r2SCAN+rVV10 on rev-vdW-DF2 geometries run on adsorbate-free Cu(111) surface, ordered monolayer of the carboxylic acid C13H23F3O2 (R-COOH → RCOO* + ½ H2, R = 12,12,12-trifluorododecyl), 4.55 molecules/nm², 1 per cell (remark: this kind of calculation missed its lab check; such changes were mostly too negative) finished: WF shift vs. uncoated substrate = 0.25 eV
rev-vdW-DF2 run on α-quartz SiO2(0001) slab with a geminal hydroxyl coverage of 9.7 OH/nm², ordered monolayer of the aminosilane C10H17NSi (O-H* + R-SiMe2(NMe2) → O-SiMe2R* + HNMe2, R = phenyl), 2.44 molecules/nm², 2 per cell (remark: this kind of calculation missed its lab check; such changes were mostly too negative) finished: work function change upon coating (vacuum level shift, no band bending) = -1.00 eV
r2SCAN+rVV10 on rev-vdW-DF2 geometries run on clean TiN(100), ordered monolayer of the phosphonic acid C10H6F17O3P (R-PO(OH)2 → RPO3* + H2, R = 1H,1H,2H,2H-perfluorodecyl), 3.2 molecules/nm², 2 per cell (remark: this kind of calculation missed its lab check; such changes were mostly too negative) finished: WF shift vs. uncoated substrate = 2.97 eV
r2SCAN+rVV10 on rev-vdW-DF2 geometries run on pristine α-Al2O3(0001), ordered monolayer of the phosphonic acid C2H7O3P (R-PO(OH)2 → RPO3H* + H*, R = ethyl, H* on a surface anion), 5.11 molecules/nm², 1 per cell (remark: this kind of calculation missed its lab check; such changes were mostly too negative; protons moved, so the layer isn't quite the equation's product; includes a rearrangement of the surface) finished: work function change upon coating (vacuum level shift, no band bending) = -0.05 eV
rev-vdW-DF2 run on adsorbate-free Pt(111) surface, ordered monolayer of the thiol C12H10S (R-SH → RS* + ½ H2, R = biphenyl-4-yl), 5 molecules/nm², 2 per cell (remark: this kind of calculation missed its lab check; such changes were mostly too negative) finished: WF shift vs. uncoated substrate = -2.60 eV
rev-vdW-DF2 run on bare Cu2O(111), ordered monolayer of C6H6O (R-OH → RO* + H*, R = phenyl, H* on a surface anion), 4.84 molecules per nm², 3 per cell (remark: this kind of calculation missed its lab check; such changes were mostly too negative; a non-stoichiometric surface may be more stable; not every molecule is bonded to the surface; protons moved, so the layer isn't quite the equation's product; includes a rearrangement of the surface) finished: work function change upon coating (vacuum level shift, no band bending) = -0.38 eV
r2SCAN+rVV10 on rev-vdW-DF2 geometries run on adsorbate-free Ru(0001) surface, ordered monolayer of the amine C6H7N (R-NH2 → RNH2*, R = phenyl), 4.54 molecules/nm², 2 per cell (remark: this kind of calculation missed its lab check; such changes were mostly too negative; not every molecule is bonded to the surface) finished: WF shift vs. uncoated substrate = -1.45 eV
rev-vdW-DF2 run on bare Ta(110), ordered monolayer of the thiol C4H10S (R-SH → RS* + ½ H2, R = butyl), 5.21 molecules per nm², 2 per cell (remark: this kind of calculation missed its lab check; such changes were mostly too negative) finished: WF shift vs. uncoated substrate = -2.59 eV
BEEF-vdW on rev-vdW-DF2 geometries run on adsorbate-free Rh(111) surface, ordered monolayer of the thiol C8H18S (R-SH → RS* + ½ H2, R = octyl), 4.02 molecules/nm², 1 per cell (remark: this kind of calculation missed its lab check; such changes were mostly too negative) finished: WF shift vs. uncoated substrate = -1.44 eV
BEEF-vdW on rev-vdW-DF2 geometries run on adsorbate-free Co(0001) surface, ordered monolayer of the phosphonic acid C11H23O3P (R-PO(OH)2 → RPO3H* + ½ H2, R = undec-10-enyl), 4.76 molecules/nm², 1 per cell (remark: this kind of calculation missed its lab check; such changes were mostly too negative) finished: WF shift vs. uncoated substrate = -1.15 eV
rev-vdW-DF2 run on bare m-WO3(001) surface, ordered monolayer of the thiol C4H10S (R-SH → RS* + H*, R = butyl, H* on a surface anion), 3.69 molecules/nm², 2 per cell (remark: this kind of calculation missed its lab check; such changes were mostly too negative; protons moved, so the layer isn't quite the equation's product) finished: work function change upon coating (vacuum level shift, no band bending) = -1.93 eV
BEEF-vdW on rev-vdW-DF2 geometries run on H-terminated Ge(100)-(2×1) (one H per dimer atom), ordered monolayer of the alkyne C6H10 (Ge-H* + R-C≡CH → Ge-CH=CHR*, R = butyl), 3.13 molecules/nm², 1 per cell (remark: this kind of calculation missed its lab check; such changes were mostly too negative) finished: work function change upon coating (vacuum level shift, no band bending) = -0.81 eV
r2SCAN+rVV10 on rev-vdW-DF2 geometries run on H-terminated Si(111) (one H per surface Si atom), ordered monolayer of the alkyne C20H38 (Si-H* + R-C≡CH → Si-CH=CHR*, R = octadecyl), 5.21 molecules/nm², 2 per cell (remark: this kind of calculation missed its lab check; such changes were mostly too negative) finished: work function change upon coating (vacuum level shift, no band bending) = -1.17 eV
BEEF-vdW on rev-vdW-DF2 geometries run on bare (101) surface of anatase TiO2, ordered monolayer of the phosphonic acid C4H11O3P (R-PO(OH)2 → RPO3H* + H*, R = butyl, H* on a surface anion), 2.58 molecules/nm², 1 per cell (remark: this kind of calculation missed its lab check; such changes were mostly too negative) finished: work function change upon coating (vacuum level shift, no band bending) = -1.27 eV
r2SCAN+rVV10 on rev-vdW-DF2 geometries run on adsorbate-free Au(111) surface, ordered monolayer of the alkyne C10H18 (R-C≡CH → RCC* + ½ H2, R = octyl), 4.58 molecules/nm², 1 per cell (remark: this kind of calculation missed its lab check; such changes were mostly too negative; without the herringbone reconstruction) finished: WF shift vs. uncoated substrate = -2.16 eV
BEEF-vdW on rev-vdW-DF2 geometries run on adsorbate-free Mo(110) surface, ordered monolayer of the phosphonic acid C2H7O3P (R-PO(OH)2 → RPO3H* + ½ H2, R = ethyl), 3.58 molecules/nm², 1 per cell (remark: this kind of calculation missed its lab check; such changes were mostly too negative) finished: WF shift vs. uncoated substrate = -1.98 eV
r2SCAN+rVV10 on rev-vdW-DF2 geometries run on adsorbate-free W(110) surface, ordered monolayer of the phosphonic acid C8H19O3P (R-PO(OH)2 → RPO3* + H2, R = octyl), 4.72 molecules/nm², 1 per cell (remark: this kind of calculation missed its lab check; such changes were mostly too negative) finished: WF shift vs. uncoated substrate = -1.76 eV
rev-vdW-DF2 run on bare monoclinic HfO2(-111), ordered monolayer of the alcohol C12H26O (R-OH → RO* + H*, R = dodecyl, H* on a surface anion), 4.58 molecules per nm², 2 per cell (remark: this kind of calculation missed its lab check; such changes were mostly too negative; protons moved, so the layer isn't quite the equation's product) finished: work function change upon coating (vacuum level shift, no band bending) = -1.66 eV
optB88-vdW on rev-vdW-DF2 geometries run on bare Ir(111), ordered monolayer of the thiol C4H10S (R-SH → RS* + ½ H2, R = butyl), 5.24 molecules per nm², 1 per cell (remark: this kind of calculation missed its lab check; such changes were mostly too negative; noisy by about 0.05 eV) finished: WF shift vs. uncoated substrate = -2.28 eV
BEEF-vdW on rev-vdW-DF2 geometries run on bare Ag(111), ordered monolayer of the phosphonic acid C12H27O3P (R-PO(OH)2 → RPO3H* + ½ H2, R = dodecyl), 3.47 molecules per nm², 1 per cell (remark: this kind of calculation missed its lab check; such changes were mostly too negative) finished: WF shift vs. uncoated substrate = -0.40 eV
BEEF-vdW on rev-vdW-DF2 geometries run on bare wurtzite ZnO(10-10), ordered monolayer of the phosphonic acid C4H11O3P (R-PO(OH)2 → RPO3H* + H*, R = butyl, H* on a surface anion), 2.39 molecules/nm², 2 per cell (remark: this kind of calculation missed its lab check; such changes were mostly too negative; protons moved, so the layer isn't quite the equation's product) finished: work function change upon coating (vacuum level shift, no band bending) = -0.31 eV
rev-vdW-DF2 run on 4H-SiC(0001), with one OH on each top Si atom, ordered monolayer of the silanetriol C18H40O3Si (O-H* + R-Si(OH)3 → O-Si(OH)2R* + H2O, R = octadecyl), 4.07 molecules per nm², 1 per cell (remark: this kind of calculation missed its lab check; on the hexagonally stacked one of this polytype's two terraces; such changes were mostly too negative; the silanes aren't cross-linked) finished: work function change upon coating (vacuum level shift, no band bending) = 0.77 eV